Calculated properties

| crystal | symmetry | case | functional | thermoelectric power at 300 K and a carrier density of 1e+18 cm⁻³ [uV/K] | thermoelectric power at 300 K and a carrier density of 1e+19 cm⁻³ [uV/K] | thermoelectric power at 300 K and a carrier density of 1e+20 cm⁻³ [uV/K] | thermoelectric power at 300 K and a carrier density of 1e+21 cm⁻³ [uV/K] |
|---|---|---|---|---|---|---|---|
| Cd2As3I | No. 15 | mobile electrons | r2SCAN + SOC | -403 | -214 | -79 | -26 |